With HSE06, we obtain for GaN (wurtzite), Sr content 25% and Hf content 25% of cation sites (fully relaxed, single Ga24Sr12Hf12N48 SQS, single domain) (remark: the same calculation in r2SCAN+rVV10 missed its lab check; uncertain, as one strain is very soft) a piezoelectric constant d33 of 16.5 pm/V, a piezoelectric constant d31 of -6.4 pm/V and a piezoelectric constant d15 of -4.4 pm/V. With r²SCAN+rVV10, we obtain for germanium-doped ZrO2 in the polar Pca2_1 phase, Ge on 6.25% of cation sites (stress-free, one Zr30Ge2O64 SQS, monodomain, 1 = long axis, 3 = polarization direction with fluorite as the nonpolar reference) (remark: not checked against measurements) a piezoelectric constant d33 of -2.5 pm/V, a piezoelectric constant d31 of -5.4 pm/V, a piezoelectric constant d32 of -3.2 pm/V, a piezoelectric constant d15 of -6.1 pm/V, a piezoelectric constant d24 of 13.4 pm/V and a piezoelectric constant d33,f of a clamped film (along c) of -4.96 pm/V. Calculations on ZrO2:Y (Pca2₁, 12.5% cation-site substitution, 3.12% of O sites vacant for charge balance) (stress-free, one Zr28Y4O62 SQS, monodomain, 1 = long axis, 3 = polarization direction with fluorite as the nonpolar reference) with r²SCAN+rVV10 (remark: not checked against measurements; a more distorted form of the stress-free polar phase is lower) yield a piezoelectric constant d33 of -2.0 pm/V, a piezoelectric constant d31 of 1.5 pm/V, a piezoelectric constant d32 of -3.3 pm/V, a piezoelectric constant d15 of 0.5 pm/V, a piezoelectric constant d24 of 11.1 pm/V and a piezoelectric constant d33,f of a clamped film (along c) of -2.70 pm/V. With PBEsol, we obtain for AlN (wurtzite), Sr content 4.17% and Ge content 4.17% of cation sites (fully relaxed, single Al44Sr2Ge2N48 SQS, single domain) (remark: the same calculation in r2SCAN+rVV10 missed its lab check) a piezoelectric constant d33 of 6.3 pm/V, a piezoelectric constant d31 of -2.6 pm/V, a piezoelectric constant d15 of -3.9 pm/V and a piezoelectric constant d33,f of a clamped film (along c) of 4.68 pm/V. With HSE06, we obtain for wurtzite AlN with Zn on 18.8% of the cation sites and compensating vacancies on 6.25% of the N sites (stress-free, one quasi-random Al39Zn9N45 cell, single domain) (remark: the same calculation in r2SCAN+rVV10 missed its lab check) a piezoelectric constant d33 of 6.2 pm/V, a piezoelectric constant d31 of -2.5 pm/V, a piezoelectric constant d15 of -3.1 pm/V and a piezoelectric constant d33,f of a clamped film (along c) of 4.52 pm/V. Calculations on titanium-doped ZrO2 in the polar Pca2_1 phase, Ti on 3.12% of cation sites (stress-free, one Zr31TiO64 SQS, monodomain, 1 = long axis, 3 = polarization direction with fluorite as the nonpolar reference) with HSE06 (remark: not checked against measurements) yield a piezoelectric constant d33 of -1.9 pm/V, a piezoelectric constant d31 of -6.6 pm/V, a piezoelectric constant d32 of -2.8 pm/V, a piezoelectric constant d15 of -5.7 pm/V, a piezoelectric constant d24 of 7.0 pm/V and a piezoelectric constant d33,f of a clamped film (along c) of -4.16 pm/V. Calculations on polar o-phase HfO2 with Zr replacing 75% of the cations plane by plane, in adjacent cation planes normal to its a axis (at zero stress, Zr24Hf8O64 supercell without domain walls, tensor axes: 1 long axis, 3 along P (P = 0 in fluorite)) with r²SCAN+rVV10 (remark: not checked against measurements) yield a piezoelectric constant d33 of -2.5 pm/V, a piezoelectric constant d31 of -2.4 pm/V, a piezoelectric constant d32 of -2.8 pm/V, a piezoelectric constant d15 of -2.7 pm/V, a piezoelectric constant d24 of 7.7 pm/V and a piezoelectric constant d33,f of a clamped film (along c) of -4.18 pm/V. Calculations on wurtzite AlN with zirconium substituted on 18.8% of cation sites and a compensating cation-vacancy concentration of 6.25% of cation sites (fully relaxed, single Al36Zr9N48 SQS, single domain) with r²SCAN+rVV10 (remark: this method missed its lab check) yield a piezoelectric constant d33 of 11.1 pm/V, a piezoelectric constant d31 of -4.2 pm/V, a piezoelectric constant d15 of -3.2 pm/V and a piezoelectric constant d33,f of a clamped film (along c) of 7.43 pm/V. With r2SCAN, we obtain for wurtzite-type AlN with scandium substituted on 45.8% of the cation sites (fully relaxed, single Al26Sc22N48 SQS, single domain) (remark: uncertain, as one strain is very soft; functionals disagree widely) a piezoelectric constant d33 of 56.2 pm/V. Calculations on Zn/Mo co-substituted Pca2₁ ZrO2 (Zn on 3.12% of cation sites, Mo on 3.12% of cation sites) (stress-free, one Zr30ZnMoO64 SQS, monodomain, 1 = long axis, 3 = polarization direction with fluorite as the nonpolar reference) with LDA (remark: not checked against measurements) yield a piezoelectric constant d33 of -3.5 pm/V, a piezoelectric constant d31 of -2.3 pm/V, a piezoelectric constant d32 of -2.9 pm/V, a piezoelectric constant d15 of -2.5 pm/V, a piezoelectric constant d24 of 9.4 pm/V and a piezoelectric constant d33,f of a clamped film (along c) of -5.20 pm/V. Calculations on AlN (wurtzite), Zn content 4.17% and Ti content 4.17% of cation sites (fully relaxed, single Al44Zn2Ti2N48 SQS, single domain) with PBEsol (remark: the same calculation in r2SCAN+rVV10 missed its lab check) yield a piezoelectric constant d33 of 6.7 pm/V, a piezoelectric constant d31 of -2.7 pm/V, a piezoelectric constant d15 of -3.0 pm/V and a piezoelectric constant d33,f of a clamped film (along c) of 4.89 pm/V. With PBEsol, we obtain for cerium-doped Hf0.25Zr0.75O2 in the polar Pca2_1 phase, Ce on 6.25% of cation sites (stress-free, one Zr23Hf7Ce2O64 SQS, monodomain, 1 = long axis, 3 = polarization direction with fluorite as the nonpolar reference) (remark: not checked against measurements) a piezoelectric constant d33 of -2.8 pm/V, a piezoelectric constant d31 of -2.1 pm/V, a piezoelectric constant d32 of -2.8 pm/V, a piezoelectric constant d15 of -2.5 pm/V, a piezoelectric constant d24 of 9.2 pm/V and a piezoelectric constant d33,f of a clamped film (along c) of -4.44 pm/V.